First-principles data

Mo substituting for Ti (site 2 of 2) in Ba2LaTi3O9 (space group P2/m) (1 in 6) was studied in r2SCAN meta-GGA, where its substitutional energy equals 3.65 eV.
Mercury substituting for cadmium (HgCd) (site 2 of 3) in Cd3PI3 (space group Pm) (1 in 12) was studied in RS-DDH, where its calculated maximum bandgap in the neighbourhood of the Fermi energy equals 2.520 eV and its calculated energy separation between the highest filled and lowest empty states equals 2.520 eV.
A neutral cobalt vacancy defect (VCo) in a sheet of CoAlCl6 (32-atom cell) was studied in GGA-PBEsol, where its total spin magnetic moment of the cell equals 3 μ_B and its largest atomic spin magnetic moment equals 0.308 μ_B.
Within r2SCAN meta-GGA, Hg2SnGeAs2P2 (space group C2) is found to have an average distance between As and its 4 nearest neighbours of 2.591 Å and an average distance between P and its 4 nearest neighbours of 2.510 Å.
Within PET-OMat-S (machine-learned potential), SnGe5C2 (space group Pmm2) is found to have a V/N of 17.5 Å³ per atom.
Y5PtS4 (100) (space group I4/mmm) (7.8 Å film) was studied in HSE06 hybrid DFT, where its vacuum work function equals 2.97 eV.
Sc4N2O3 (space group C2/m) was studied in MACE-MPA-0+D3(BJ) (machine-learned potential), where its V/N equals 12.2 Å³ per atom.
TiTaMo2 (space group P4mm) was studied in mBEEF, where its calculated band gap equals 0.00 eV.
Within r2SCAN meta-GGA, TiNi5 (010) (space group Cmmm) (5.3 Å film) is found to have a mean nearest-neighbor separation of 2.473 Å, a film thickness t from the outermost nuclear positions of 3.460 Å and a shortest interatomic distance d_min of 2.473 Å.
Within HSE06+D3(BJ), Se substituting for S in CdI2-type SiS2 (space group P-3m1) (1 in 36) (remark: doubtful: it includes the strain energy of another functional's geometry) is found to have a substitutional energy of 0.62 eV.
Within r2SCAN meta-GGA, Zn2STe (11-20) (space group R3m) (4.0 Å film) is found to have an E_surf of 0.23 J/m².
Ca2LaRh (space group Cmcm) was studied in r2SCAN meta-GGA, where its V/N equals 32.0 Å³ per atom.
Within HSE06 hybrid DFT, nickel substituting for titanium (NiTi) in TiSi2 (space group P3_212) (1 in 9) is found to have a D(E) averaged from about 0.4 eV below to about 0.4 eV above EF of 0.299 states/eV per atom.
Germanium substituting for indium (GeIn) in InGa5S6 (space group P3m1) (1 in 4) was studied in MS-B86bl (remark: doubtful: it includes the strain energy of another functional's geometry), where its substitutional energy equals 1.41 eV.
Lu6PS4 (space group Cmcm) was studied in PET-OMAD-S (machine-learned potential), where its V/N equals 19.6 Å³ per atom.
A neutral native iodine interstitial (I_i) in Ra2AsI (space group R-3m) (28-atom cell) was studied in GGA-PBEsol, where its total spin magnetic moment of the cell equals 1 μ_B.
Arsenic substituting for sulfur (AsS) (site 2 of 4) in NbW3S4Te4 (space group Pm) (1 in 8) was studied in HSE06+D3(BJ) (remark: doubtful: the cell isn't fully relaxed), where its D(E) averaged from about 0.4 eV below to about 0.4 eV above EF equals 0.289 states/eV per atom.
Within GGA-PBEsol, a (10-10) film of Hf6CuTe2 (about 13 Å thick (on the ordered crystal's own axes)) is found to have an a-axis lattice constant of 3.722 Å, a cell parameter along the b axis of 7.501 Å, a mean nearest-neighbor separation of 2.763 Å and a height difference Δz between the highest and lowest atoms of 11.14 Å.
Indium substituting for antimony (InSb) in chalcostibite CuSbS2 (space group Pnma) (1 in 8) was studied in r²SCAN+rVV10, where its calculated maximum bandgap in the neighbourhood of the Fermi energy equals 0.550 eV and its calculated energy separation between the highest filled and lowest empty states equals 0.550 eV. Measurements on undoped CuSbS2 (Pnma) find a band gap of 1.5 eV (approximate).
TiNb5Ni9 (space group Cm) was studied in HSE12, where its calculated band gap equals 0.00 eV.
Within HSE06 hybrid DFT, Mg2CdZn2Te5 (100) (space group I-4m2) (6.7 Å film) is found to have a mean nearest-neighbor separation of 2.689 Å, a film thickness t from the outermost nuclear positions of 4.896 Å and a shortest interatomic distance d_min of 2.621 Å.
Within HSE06 hybrid DFT, indium substituting for scandium (InSc) in ScZrS (space group P4/nmm) (1 in 8) is found to have a substitutional energy of 2.23 eV.
Y6GaAs2 (10-10) (space group P-62m) (20.3 Å film) was studied in r2SCAN meta-GGA, where its vacuum work function equals 2.95 eV.
CoNiCu2 (space group P-6m2) was studied in MACE-MPA-0 (machine-learned potential), where its lowest optical phonon frequency at Γ (imaginary shown as negative) equals 77.81 cm^-1.
Within r2SCAN meta-GGA, CrAl12 (001) (space group Im-3) (3.7 Å film) is found to have a vacuum work function of 4.08 eV.
NpPd2Ge2 (space group I4/mmm) was studied in r2SCAN meta-GGA, where its formation energy equals -0.68 eV/atom.
Within r2SCAN meta-GGA, a neutral yttrium vacancy defect (VY) in YPd5Ga (space group P4/mmm) (28-atom cell, from the pure elements) is found to have a formation energy of 5.51 eV.
Within GGA-PBEsol, YInO3 (space group Pnma) is found to have a speed of sound (shear waves, polycrystal) of 2.981 km/s and a Debye temperature (elastic) of 425.4 K.
Within HSE06 hybrid DFT, Ti5Ni7 (space group P-3m1) is found to have a D(E) averaged from about 0.4 eV below to about 0.4 eV above EF of 0.792 states/eV per atom.
RuPt8 (space group I4/mmm) was studied in PET-OMat-S (machine-learned potential), where its formation energy equals 0.01 eV/atom.
The (001) surface of IrAsTe (space group P213) (15.4 Å film) was studied in HSE06 hybrid DFT, where its calculated band gap equals 0.89 eV.
The (110) surface of Zr3Mn2Zn (space group P4/mmm) (6.8 Å film) was studied in GGA-PBEsol, where its vacuum work function equals 4.16 eV.